Formula  Symmetry  System  Theory  Remark  Result
HfPdAgAl  F-43m  -  r2SCAN meta-GGA  -  electron-phonon coupling constant λ 0.551; electrons' mean free path at 300 K 4.656 nm
ZrTi3B4  Pmm2  -  r2SCAN meta-GGA  -  electron-phonon coupling constant λ 0.467; electrons' mean free path at 300 K 3.863 nm
Pd2InAl  Fm-3m  -  GGA-PBEsol  doubtful: two programs disagree under PBEsol  electron-phonon coupling constant λ 0.622
Si5C  Imm2  pressurized to 1.5 GPa  GGA-PBEsol  doubtful  electron-phonon coupling constant λ 0.205; electrons' mean free path at 300 K 12.50 nm
Sc4Sb3Se  Pm-3m  in the unit cell of Sc4As3Se  r2SCAN meta-GGA  -  electron-phonon coupling constant λ 0.184; electrons' mean free path at 300 K 15.18 nm
TaAl  P21/m  -  r2SCAN meta-GGA  -  electron-phonon coupling constant λ 0.466; electrons' mean free path at 300 K 6.711 nm
Nb6RhGa  Pm-3  -  GGA-PBEsol  doubtful  electron-phonon coupling constant λ 1.461; electrons' mean free path at 300 K 1.179 nm
W2B3  Imm2  -  r2SCAN meta-GGA  -  electron-phonon coupling constant λ 0.447; electrons' mean free path at 300 K 8.856 nm
Zr2NbC2  C2/c  in the unit cell of Ta2NbC2  r2SCAN meta-GGA  -  electron-phonon coupling constant λ 0.525; electrons' mean free path at 300 K 4.777 nm
Zr6PtZn  Pm-3  -  r2SCAN meta-GGA  doubtful  electron-phonon coupling constant λ 1.366; electrons' mean free path at 300 K 1.328 nm
Ta2C  Pnnm  -  r2SCAN meta-GGA  -  electron-phonon coupling constant λ 0.220; electrons' mean free path at 300 K 12.32 nm
LaPtPdAu  Pmmm  -  r2SCAN meta-GGA  -  electron-phonon coupling constant λ 0.193; electrons' mean free path at 300 K 23.34 nm
Au3Cd  Pm-3m  -  GGA-PBEsol  -  electron-phonon coupling constant λ 0.304; electrons' mean free path at 300 K 16.03 nm
Nb3Mo5  C2  -  r2SCAN meta-GGA  -  electron-phonon coupling constant λ 0.268; electrons' mean free path at 300 K 16.09 nm
HfCu3S4  P-43m  -  r2SCAN meta-GGA  doubtful  electron-phonon coupling constant λ 0.518; electrons' mean free path at 300 K 1.750 nm
LaIn2  Imma  -  r2SCAN meta-GGA  -  electron-phonon coupling constant λ 0.581; electrons' mean free path at 300 K 3.034 nm